Computed values

[r2SCAN meta-GGA] one H atom captured in an O vacancy in a-InGaZnO_x (In:Ga:Zn = 3:1:1), averaged over sites (remark: a learned potential made the glass; not checked against measurements; leaves out levels buried in the valence band, so may be too shallow; some of its traps are shallow in r2SCAN, and may ionise in a larger cell): filled KS defect level referenced to the conduction-band minimum, charge -1 = -0.09 eV
[HSE06 hybrid DFT] an O vacancy in amorphous In-Ga-Sn-Zn oxide (In:Ga:Sn:Zn = 2:1:1:2), mean over 3 sites with 1 In + 1 Ga + 2 Zn around the O site (remark: a learned potential made the glass; probably too shallow; leaves out levels buried in the valence band; some of its traps are shallow in r2SCAN, and may ionise in a larger cell): filled KS defect level referenced to the conduction-band minimum, charge 0 = -1.10 eV
[DD-PBE0] H at an interstitial site in amorphous In-Ga-Sn oxide (In:Ga:Sn = 1:1:1 at. ratio), averaged over sites (remark: a learned potential made the glass; not checked against measurements; leaves out levels buried in the valence band, so may be too shallow; some of its traps are shallow in r2SCAN, and may ionise in a larger cell): occupied defect-level position referred to E_CBM (Kohn-Sham), q = -1, as a hydroxyl beside two trapped electrons = -1.69 eV
[HISS] interstitial H in amorphous In2O3 (in cells of 150 atoms), averaged over sites (remark: a learned potential made the glass; not checked against measurements; leaves out levels buried in the valence band, so may be too shallow; some of its traps are shallow in r2SCAN, and may ionise in a larger cell): occupied defect-level position referred to E_CBM (Kohn-Sham), q = -1, as a hydroxyl beside two trapped electrons = -0.84 eV
[HSE06 (relaxed in HSE06)] H interstitial in amorphous In-Sn-O (In:Sn = 9:1), averaged over sites (remark: a learned potential made the glass; not checked against measurements; leaves out levels buried in the valence band, so may be too shallow; some of its traps are shallow in r2SCAN, and may ionise in a larger cell): occupied defect-level position referred to E_CBM (Kohn-Sham), q = -1, as a hydroxyl beside two trapped electrons = -0.63 eV
[HISS] an O vacancy holding one H in amorphous In-Si oxide (In:Si = 14:1), mean over sites (remark: a learned potential made the glass; not checked against measurements; leaves out levels buried in the valence band, so may be too shallow; some of its traps are shallow in r2SCAN, and may ionise in a larger cell): filled KS defect level referenced to the conduction-band minimum, charge -1 = -1.01 eV